rubidium potassium ruthenium oxide (Rb3KRu2O8) (#164) by DFT-r2SCAN => largest local spin moment inside an integration sphere 0.79 μ_B
TaFeRhIr (I-4m2) by DFT-r2SCAN => largest local spin moment inside an integration sphere 3.05 μ_B
CaRhO3 (P6322) by DFT-r2SCAN => largest local spin moment inside an integration sphere 0.56 μ_B
Ba2Fe7O18 (P-1) by r2SCAN+U => largest local spin moment inside an integration sphere 3.23 μ_B
BiNi2BP2O10 (P21/m) by r2SCAN+U => largest local spin moment inside an integration sphere 1.73 μ_B, energy by which the best altermagnetic configuration is favored over the best non-altermagnetic one -2.8 meV per magnetic atom
MnFeSi2O6 (C2/c) by r2SCAN+U => largest local spin moment inside an integration sphere 4.23 μ_B
La2Mg4FeRh (Amm2) by DFT-r2SCAN => largest local spin moment inside an integration sphere 2.75 μ_B
intermetallic MoMn4Ir (#216) by DFT-r2SCAN => largest local spin moment inside an integration sphere 2.39 μ_B, average spin splitting within 1 eV below the valence band maximum 0.161 eV, avg. spin splitting (CBM to CBM + 1 eV) 0.18 eV, maximum current spin polarization 14 %, energy by which the best altermagnetic configuration is favored over the best non-altermagnetic one 17 meV per magnetic atom
vanadium tungsten oxide (VWO4) (#2) by r2SCAN+U => largest local spin moment inside an integration sphere 1.53 μ_B
strontium manganese hafnium sulfide (Sr2MnHfS5) (#36) by DFT-r2SCAN => largest local spin moment inside an integration sphere 4.03 μ_B, energy by which the best altermagnetic configuration is favored over the best non-altermagnetic one -59 meV per magnetic atom
barium gadolinium copper selenide (BaGdCuSe3) (#63) by r2SCAN+rVV10 => largest local spin moment inside an integration sphere 6.97 μ_B, energy by which the best altermagnetic configuration is favored over the best non-altermagnetic one -0.4 meV per magnetic atom
TlFeBr3 (Pnma) by r2SCAN+U+rVV10 => largest local spin moment inside an integration sphere 3.61 μ_B, average spin splitting within 1 eV below the valence band maximum 0.006 eV, avg. spin splitting (CBM to CBM + 1 eV) 0.002 eV, energy by which the best altermagnetic configuration is favored over the best non-altermagnetic one 0.2 meV per magnetic atom